{"compound": "Ti₃MoN₅", "space_group": "Cmcm, #63", "method": "r²SCAN", "density [g/cm³]": 5.57, "cohesive energy [eV/atom]": 6.23, "states at Fermi level [per eV per atom]": 0.266}
{"compound": "Lu3O4", "space_group": "P-1", "method": "r²SCAN", "density [g/cm³]": 9.39, "energy above competing phases [meV/atom]": 56, "cohesive energy [eV/atom]": 7.10}